First-principles data

At the r²SCAN level, trigonal TaRuCN (space group P3m1) shows an average volume per atom of 10.9 Å³/atom.
According to r²SCAN, GaB2N3 (space group P3m1) has an average volume per atom of 7.7 Å³/atom.
According to PET-OMat-S (machine-learned potential), hexagonal TaNbWC₃ (space group P-6) has an average volume per atom of 11.9 Å³/atom.
According to GGA-PBE, FeSb3 (space group Im-3) has an average volume per atom of 24.2 Å³/atom.
According to r²SCAN, Y2InGaO6 (space group P-6m2) (+2% uniaxial strain along [11-20]) has an average volume per atom of 13.4 Å³/atom.
At the PET-OMAD-S (machine-learned potential) level, Ge2Sb2S5 (space group Cm) (+0.8% uniaxial strain along [001]) shows an average volume per atom of 22.6 Å³/atom.
According to PET-OMat-S (machine-learned potential), rhombohedral PbSnS₂ (space group R-3m) (+0.5% biaxial strain in the (11-20) plane) has an average volume per atom of 26.2 Å³/atom.
At the MACE-MPA-0 (machine-learned potential) level, Hf2Cd (space group I4/mmm) shows an average volume per atom of 22.1 Å³/atom.